Simulation summary

PET-MAD-S 1.6 (machine-learned potential) run on orthorhombic HfTi8 (No. 38), +2% biaxial strain in (001), no Poisson relaxation finished: energy relative to the unstrained cell = 10.98 meV/atom, mean in-plane stress, positive in tension = 4.822 GPa
PET-OMAD-S+D3(BJ) (machine-learned potential) run on monoclinic Ge3Si3N8 (No. 6), [100] axis strained uniaxially by -0.75% finished: energy relative to the unstrained cell = 0.467 meV/atom, uniaxial stress, positive in tension = -1.750 GPa
GGA-PBEsol run on hexagonal In2GaAlO6 (No. 187), biaxially strained by +2.4% in the (0001) plane finished: energy relative to the unstrained cell = 11.55 meV/atom, mean in-plane stress, positive in tension = 6.647 GPa
GGA-PBE run on 2H-CuGaO2 (P63/mmc), +1% biaxial strain in the (0001) plane finished: energy relative to the unstrained cell = 1.573 meV/atom, mean in-plane stress, positive in tension = 2.490 GPa
MACE-MPA-0 (machine-learned potential) run on ThCr2Si2-type BaNi2As2, [001] axis strained uniaxially by -2% finished: energy relative to the unstrained cell = 1.093 meV/atom, uniaxial stress, positive in tension = -0.878 GPa
GGA-PBEsol run on stannite Cu2HgGeS4 (I-42m), +2.25% biaxial strain in the (001) plane finished: energy relative to the unstrained cell = 4.881 meV/atom, mean in-plane stress, positive in tension = 1.774 GPa
PET-OMat-S (machine-learned potential) run on trigonal HfMoN2 (No. 164), -4.5% biaxial strain in (0001), no Poisson relaxation finished: energy relative to the unstrained cell = 83.28 meV/atom, mean in-plane stress, positive in tension = -30.37 GPa
CHGNet 0.3.0 (machine-learned potential) run on W2MoS5Se, nanosheet, uniaxial Δa/a0 = +1% at fixed transverse dimensions, with a the shortest lattice vector finished: energy relative to the unstrained cell = 0.840 meV/atom, uniaxial stress, positive in tension = 0.881 N/m
MACE-MPA-0 (machine-learned potential) run on orthorhombic VHf2NbC4 (No. 47), biaxially strained by -1% in the (001) plane finished: energy relative to the unstrained cell = 4.175 meV/atom, mean in-plane stress, positive in tension = -5.926 GPa
GGA-PBEsol run on PbSnO2, nanosheet, uniaxial Δa/a0 = -0.75%, with a the shortest lattice vector finished: energy relative to the unstrained cell = -0.024 meV/atom, uniaxial stress, positive in tension = 0.016 N/m
GGA-PBE run on InAl2P3 (Pmm2), -1.2% biaxial strain in the (010) plane finished: energy relative to the unstrained cell = 3.152 meV/atom, mean in-plane stress, positive in tension = -1.855 GPa
MACE-MPA-0 (machine-learned potential) run on monoclinic Mg2CdZnO4 (No. 6), biaxially strained by -0.8% in the (001) plane finished: energy relative to the unstrained cell = 0.759 meV/atom, mean in-plane stress, positive in tension = -1.147 GPa